At the r2SCAN meta-GGA level, WV2C3 (Amm2) shows an average volume per atom of 9.7 Å^3/atom.
According to rMS-RPBEl, Ru2CuAl3 (P3m1) has an average volume per atom of 14.1 Å^3/atom.
According to r2SCAN+rVV10, SnHgSe2 (Pmmn) has an average volume per atom of 28.1 Å^3/atom.
At the PBEsol+D3(BJ) level, BeCd3Se4 (P-43m) (remark: doubtful: it includes the strain energy of another functional's geometry) shows an excess enthalpy over a mechanical mixture of F-43m BeSe and F-43m CdSe of 23.92 meV/atom.
At the r2SCAN meta-GGA level, CsSbTe2 (R3m) shows a mass density of 5.301 g/cc, an average distance from each atom to its closest neighbor of 3.292 angstrom, a cell length a of 4.532 angstrom, a c-axis length of 26.93 angstrom and a Cs-site bond length averaged over the 6 nearest neighbours of 3.830 angstrom.
According to PET-OMAD-S (machine-learned potential), ZnCd4In2S8 (I-4m2) has an average volume per atom of 24.0 Å^3/atom.
According to HSE06 hybrid DFT, CaPbHf2O6 (Imm2) has a calculated minimum direct band gap of 4.662 eV.
At the HSE06 hybrid DFT level, CsRb2ReO4 (I-4) (+2.4% biaxial (001) strain at constant perpendicular cell length) shows a calculated minimum direct band gap of 3.311 eV, a ΔE vs. the undeformed cell of 6.137 meV/atom and a mean in-plane stress (negative in compression) of 1.679 GPa.
At the PET-MAD-S 1.6 (machine-learned potential) level, CuGe2Bi3 (Imm2) shows a bulk modulus K of 46 GPa.
According to HSE06 hybrid DFT, chalcopyrite CuInSe2 (I-42d) has a calculated bandgap of 0.77 eV. Experimentally, it has a band gap of 1.03 eV.
According to HSE06+D3(BJ), CdHgSb4S8 (C2/m) has a hole effective mass mh* harmonically averaged over directions of 0.641 m0, a VRH shear modulus G of 16.73 GPa, an isotropic Young's modulus in the Voigt–Reuss–Hill (VRH) scheme of 43.80 GPa, an ω_max(Γ) of the simulation cell of 358.9 1/cm, an excess enthalpy over a mechanical mixture of C2/m HgSb2S4 and C2/m CdSb2S4 of 10.76 meV/atom and a Poisson's ratio (Hill) of 0.309.
At the r2SCAN meta-GGA level, Lu3InO4F4 (P1) shows a mass density of 8.199 g/cc, an average distance from each atom to its closest neighbor of 2.183 angstrom, a cell length a of 5.391 angstrom, a lattice constant b of 5.408 angstrom, a c-axis length of 5.490 angstrom and an average distance between In and its 7 nearest neighbours of 2.231 angstrom.